Crystal & Symmetry & Theory & Result \\
\hline
Ta$_{3}$W$_{6}$Mo & #11 & DFT (r2SCAN) & nearest neighbours (W–Mo) 2.73 Å; nearest neighbours (W–W) 2.74 Å; nearest neighbours (Ta–W) 2.76 Å \\
Mo$_{2}$PtC & #164 & DFT (r2SCAN) & states at the Fermi level 0.71 per eV per atom \\
Zr2MnZn6 & P-3m1 & r2SCAN + SOC & magnetic anisotropy constant -0.17 MJ/m³; magnetic anisotropy energy -0.15 meV per magnetic atom \\
Sr$_{2}$AgIn$_{8}$ & #123 & DFT (r2SCAN) & electrons per atom (filled shells, Ag 4d) 9.7; band centre from the Fermi level (filled shells, Ag 4d) -5.58 eV; electrons per atom (filled shells, In 5s) 1.3; band centre from the Fermi level (filled shells, In 5s) -5.11 eV; electrons per atom (filled shells, In 5p) 2.1; band centre from the Fermi level (filled shells, In 5p) -2.60 eV \\